Calculated properties

compound & symmetry & case & method & result \\
\hline
CsRbPb$_2$Br$_6$ & No. 123 & - & TASK & hole mass (harmonic mean over directions) 0.219 m_e \\
In$_2$Al$_3$P$_5$ & No. 160 & -2% (0001) biaxial strain & GFN1-xTB (tight binding) & energy relative to the unstrained cell 7.894 meV/atom; mean in-plane stress, positive in tension -2.773 GPa \\
Mn13Co2 & C2/m & at 5 GPa & MEAM (force field) & volume 11.8 Å³ per atom \\
C$_5$Cl$_3$MnO$_5$Sn & No. 14 & +2% biaxial strain parallel to (001), zero out-of-plane strain & DFT-LDA & calculated band gap 3.39 eV \\
Cu$_2$CdSiS$_2$Se$_2$ & No. 5 & - & r2SCAN meta-GGA & bulk modulus 74 GPa \\
ScAl$_2$N$_3$ & No. 38 & - & PET-OMAD-S (machine-learned potential) & lowest optical phonon at the zone centre (negative if imaginary) 19.63 cm⁻¹ \\
γ-Nb$_4$N$_3$ & - & uniaxial strain ε = +1.5% along [110] & r2SCAN meta-GGA & mean transverse strain -0.407 % \\
K$_4$Cd$_4$As$_2$BiSb & No. 107 & - & r2SCANh & calculated band gap 0.83 eV \\
C$_2$H$_6$Cl$_2$SO & No. 4 & under 4 GPa pressure & rVV10 & calculated smallest direct gap 2.278 eV \\
Pb4Sn3S7 & Imm2 & -4.5% uniaxial strain along [100] & HSE12 & energy relative to the unstrained cell 15.14 meV/atom; uniaxial stress, positive in tension -3.658 GPa \\
Ni$_4$SiGe & No. 31 & - & SevenNet-0 (machine-learned potential) & shear modulus (Hill average) 34.64 GPa; Young's modulus (Hill average) 96.76 GPa; Poisson's ratio (Hill average) 0.397; longitudinal speed of sound in a polycrystal 4.987 km/s; transverse speed of sound in a polycrystal 2.063 km/s; elastic Debye temperature 308.7 K \\
K$_2$GeBr$_6$ & No. 87 & - & MS-B86bl & volume 36.3 Å³ per atom \\